DFT results

We ran HSE06 hybrid DFT on a vacancy on the arsenic sublattice next to carbon replacing arsenic in GaAs (spin-polarized, total moment 0 μB at charge state +2 and 1 μB at charge state +1) (remark: one charge is never the lowest (negative U)) and found that its mass-weighted lattice relaxation ΔQ between the +2 and +1 charge states is 5.56 amu^½ Å and its ΔR_max between charge states +2 and +1 is 0.55 Å.

We ran ωB97X-D3(BJ) on the product complex of the gas-phase ligand exchange Sc(N(CH3)2)3 + SiH2Cl2 → Sc(N(CH3)2)2Cl + SiH2ClN(CH3)2 (singlet) and found that its S − ΣS(free reactants) at 298 K, 1 bar is -191.4 J/(mol K), its nitrogen–silicon interatomic distance for the additional bond joining the reactants is 2.03 Å, its bond order (Mayer) of the additional N···Si bonding interaction between the reactants is 0.53 and its net Hirshfeld charge on the first reactant moiety is 0.39 e.

When a free-standing (110) nanofilm (thickness 0.48 nm) of ScAl [No. 221] (2-layer slab) is calculated with r2SCAN meta-GGA (remark: this method missed its lab check on elements' work functions), the work function Φ is 3.33 eV.

We ran ωB97M-V with measured sublimation enthalpies and rev-vdW-DF2's formation energy of the solid on the reaction 2 Ni(CH2CHCH2)Cp(g) + 7 [Al(CH3)2Cl]2(g) + 17/2 H2(g) → Ni2Al3(s) + 2 Al(CH2CHCH2)(CH3)2(g) + 2 AlCp(g) + 7 Al(CH3)Cl2(g) + 17 CH4(g) (remark: this method missed its lab check) and found that its reaction enthalpy ΔH at T = 298 K is -3.06 eV.

When the etch step (*N)2(*NH)SiF + HF(g) + H2O(g) → (*N)(*NH)SiF2 + *NH + H2O(g) (HF breaking the Si-N back bond (to *N), with H2O as the proton's relay) on β-Si3N4(0001) passivated by 6.0 NH2 and 6.0 NH per nm² (lateral cell area of 1.50 nm²) is calculated with r2SCAN+rVV10 (remark: this method missed its lab check on barriers; a barrierless path may exist; a higher saddle may lie on the way; the saddle covers only a later part of the step; the saddle covers only part of the step), the ETS − E_products(ads) is 0.34 eV.

We ran rev-vdW-DF2 on r2SCAN+rVV10 geometries on the reaction Zn-O + NH3 → Zn-NH2 + H-O of one molecule with one Zn-O bond in a-InGaZnO4 (single representative site, bond length 2.01 Å, nearest neighbors 4 O for the attacked Zn and 2 Zn and 2 In for the leaving O, whose other bonds lie at 107°, 118° and 127° to the breaking bond) (remark: not checked against measurements; a learned potential made the glass; other bonds change too; the search is unsure in glasses with a metal) and found that its E(pre-reaction complex) − E(empty glass) − E(free molecule) is 2.69 eV.

When a beryllium substitutional in Si (charge -1, spin 1/2, about Cs symmetry, nucleus: Si with 1 Be at 2.21 Å and 3 Si at 2.35 to 2.38 Å, 3.64 Å from the atom with the most spin, mean of 2 alike) is calculated with HSE06 hybrid DFT (remark: probably depends on the cell's size), the ∫(ρ↑ − ρ↓) dV over the atom's Voronoi cell is 0.030 electrons, the s-projected spin magnetization within the atom's PAW sphere is 0.002 electrons, the p contribution to the site's PAW-sphere spin magnetisation is 0.012 electrons and the atomic d spin population ρd (PAW sphere) is 0.002 electrons.

When interstitial H near the interface of SiO2 on relaxed Si0.25Ge0.75(001) (1.2 Å from interface 2 in a-SiO2, bonded to 1 Ge for q = +1 and to 1 Si for q = -1) is calculated with r2SCAN meta-GGA (remark: one site in one model; a metastable level in HSE06; its rebonding leaves an atom further out short of a bond; the same calculation in HSE06 missed its lab check), the E(+1/0) − EV, with EV of Si0.25Ge0.75 is 0.00 eV.

When ZrO2:La (Pca2₁, 6.25% cation-site substitution, 1.56% of O sites vacant for charge balance) ((001) film, εxx = εyy = -3%, single SQS cell (Zr30La2O63), lowest unconstrained switching pathway found, 32 f.u. switched) is calculated with DFT (PBEsol) (remark: not checked against measurements; the path passes a structure below both polar states), the energy barrier for polarization reversal is 23.2 meV per formula unit.

When a C atom (in CH3Cl3W; bonded to 3 H and W) of the adsorbed product of the step O-WCl4* + AlMe3 → O-WMeCl3* + AlMe2Cl (earlier: WCl5 binds at O-H and loses Cl as HCl) on α-cristobalite SiO2(101) slab with single (Q3) silanols at a coverage of 4.9 nm⁻² (coverage 0.61 × 10¹⁴ cm⁻²) is calculated with PBEsol ΔSCF on r2SCAN+rVV10 geometries (remark: not checked against measurements; the product may have lower forms), the C 1s core-level shift with respect to C bound to 3 H and Al in gaseous TMA is -0.05 eV.

When an O atom (bonded to 1 In, 1 Ga and 1 Zn; 2.78 Å from the defect) at an O vacancy holding two H (charge 0; as two H on metals; the missing O was bonded to 4 In; nearest metals In at 2.1 Å, In at 2.2 Å, In at 2.5 Å, In at 2.5 Å and Ga at 3.6 Å) in amorphous indium gallium zinc oxide with an atomic ratio of In:Ga:Zn = 3:1:2 is calculated with r2SCAN meta-GGA (remark: such values missed their lab check; a learned potential made the glass), the ¹⁷O quadrupole coupling constant (C_Q) is 4.81 MHz and the quadrupole asymmetry parameter η is 0.35.

We ran harmonic transition-state theory on RPBE//rev-vdW-DF2 on the decomposition of chemisorbed or physisorbed SiHI3 to surface-bound SiHI2 and I on Co/Si-terminated CoSi2(110) (remark: an earlier saddle may be higher; it probably has a faster way to split; no saddle, and the path may rise further; the reactant is unbound in this method, so this means little) and found that its log10 k_fwd (s⁻¹) at 200 °C is 9.7, its log10 k_fwd (s⁻¹) at 300 °C is 10.3 and its log10 k_fwd (s⁻¹) at 400 °C is 10.6.